DFT results

Q: What does hybrid DFT (HSE06) give for Mo₃PbO₈ (molybdenum lead oxide) (No. 71) (remark: doubtful: it includes the strain energy of another functional's geometry)?
A: The PbO₂–MoO₂ mixing energy (P42/mnm endmembers as reference) is -7.521 meV per atom.

Q: What does SevenNet-l3i5 (machine-learned potential) give for MoPbO₄ (molybdenum lead oxide) (No. 109) (remark: doubtful: the cell and its end members may not have kept one structure)?
A: The PbO₂–MoO₂ mixing energy (P42/mnm endmembers as reference) is -54.92 meV per atom.

Q: What does SevenNet-l3i5 (machine-learned potential) give for MoPb₃O₈ (molybdenum lead oxide) (No. 71) (remark: doubtful: the cell and its end members may not have kept one structure)?
A: The PbO₂–MoO₂ mixing energy (P42/mnm endmembers as reference) is 2.929 meV per atom.